Computed values

Task: estimate the HSE06 with spin-orbit coupling result for indium monoselenide (R3m).
Answer: α_R (VBM, HSE06) 0.09 eV Å, overall uniaxial spin fraction at the conduction band minimum in HSE06 50 %, HSE06 lowest direct band gap minus fundamental band gap, both including spin–orbit coupling 0.00 eV, HSE06-calculated overall uniaxial share of spin polarisation at the valence band edge 50 % and ΔE_valley (VBM, HSE06) 0.000 meV